r²SCAN+rVV10 run on Ru(0001) (clean surface), W atom (in Cl4W; bonded to 4 Cl, and to 3 Ru of the surface) of reacted WCl6 (split into Cl4W (on Ru) and 2 × Cl (on Ru)), coverage 0.99 per nm² (remark: other products may be lower) finished: shortest bond length W-Cl = 2.29 Å, longest bond length W-Cl = 2.45 Å, shortest bond length W-Ru (to the surface) = 2.32 Å, longest bond length W-Ru (to the surface) = 3.05 Å, height above the adsorbate-free surface's top heavy atom = 2.1 Å
r²SCAN+rVV10 run on bare Rh(111), W atom (in Cl3W; bonded to 3 Cl, and to 4 Rh of the surface) of the adsorbed product of the step WCl4* → WCl3* + Cl* (earlier: WCl5 dissociates at its bond to Cl), coverage 1.01 per nm² (remark: the product may have lower forms) finished: shortest bond length W-Cl = 2.31 Å, longest bond length W-Cl = 2.52 Å, shortest bond length W-Rh (to the surface) = 2.29 Å, longest bond length W-Rh (to the surface) = 3.01 Å, height above the adsorbate-free surface's top heavy atom = 1.9 Å